Na₃NpSb₃Se₈ in R3̄m | r²SCAN+rVV10 | distance between the nearest neptunium and selenium atoms: 2.83 angstrom | distance between the nearest antimony and selenium atoms: 2.87 angstrom | distance between the nearest sodium and selenium atoms: 2.99 angstrom
Gd-Ti-Sn compound GdTi₆Sn₄ in R3̄m | r2SCAN | Ti–Ti nearest-neighbor distance: 2.80 angstrom | distance between the nearest titanium and tin atoms: 2.87 angstrom | distance between the nearest gadolinium and tin atoms: 2.96 angstrom
silver aluminum telluride AgAl₅Te₈ in C2 | r²SCAN+rVV10 | distance between the nearest aluminum and tellurium atoms: 2.57 angstrom | distance between the nearest silver and tellurium atoms: 2.75 angstrom
Ru-Rh-Pt compound RuRh₂Pt in R3̄m | r2SCAN | distance between the nearest ruthenium and rhodium atoms: 2.64 angstrom | Pt–Pt nearest-neighbor distance: 2.70 angstrom
rhodium platinum germanide Rh₂PtGe₄ in C2/m | r2SCAN | distance between the nearest rhodium and germanium atoms: 2.46 angstrom | distance between the nearest platinum and germanium atoms: 2.54 angstrom
Sc-Fe-Al compound Sc₂Fe₂Al in Immm | r2SCAN | Fe–Fe nearest-neighbor distance: 2.40 angstrom | distance between the nearest iron and aluminum atoms: 2.50 angstrom | distance between the nearest scandium and iron atoms: 2.76 angstrom
Ca2Pd2Ag in C2/c | r2SCAN | Pd–Pd nearest-neighbor distance: 2.68 angstrom | distance between the nearest palladium and silver atoms: 2.72 angstrom | distance between the nearest calcium and palladium atoms: 2.96 angstrom
Rb3Tl3PtO8 in R-3m | r2SCAN | distance between the nearest platinum and oxygen atoms: 2.03 angstrom | distance between the nearest thallium and oxygen atoms: 2.29 angstrom | distance between the nearest rubidium and oxygen atoms: 2.84 angstrom
cesium scandium fluoride Cs₂ScF₅ in P4/mmm | r2SCAN | distance between the nearest scandium and fluorine atoms: 1.99 angstrom | distance between the nearest cesium and fluorine atoms: 3.16 angstrom
hafnium ruthenium phosphide HfRu₆P₄ in P6̄m2 | r2SCAN | distance between the nearest ruthenium and phosphorus atoms: 2.27 angstrom | distance between the nearest hafnium and phosphorus atoms: 2.90 angstrom
Mg-Ag-Al compound Mg₂Ag₂Al in Immm | r2SCAN | distance between the nearest silver and aluminum atoms: 2.60 angstrom | distance between the nearest magnesium and silver atoms: 2.84 angstrom
barium magnesium platinum silicide BaMg₂PtSi in I4mm | r2SCAN | distance between the nearest platinum and silicon atoms: 2.43 angstrom | distance between the nearest magnesium and platinum atoms: 2.78 angstrom | distance between the nearest barium and silicon atoms: 3.44 angstrom
calcium copper oxide CaCuO₂ in C2/m | r2SCAN | distance between the nearest copper and oxygen atoms: 1.99 angstrom | distance between the nearest calcium and oxygen atoms: 2.32 angstrom
Rb-Ga-Bi compound Rb₃GaBi₂ in Ibam | r²SCAN+rVV10 | distance between the nearest gallium and bismuth atoms: 2.84 angstrom | distance between the nearest rubidium and bismuth atoms: 3.59 angstrom
nickel tin telluride Ni₃SnTe₅ in P2/m | r2SCAN | distance between the nearest nickel and tellurium atoms: 2.53 angstrom | distance between the nearest nickel and tin atoms: 2.63 angstrom
Sr2Pt2Ga3Sn in Cm | r2SCAN | distance between the nearest platinum and gallium atoms: 2.58 angstrom | distance between the nearest platinum and tin atoms: 2.72 angstrom | distance between the nearest strontium and platinum atoms: 3.11 angstrom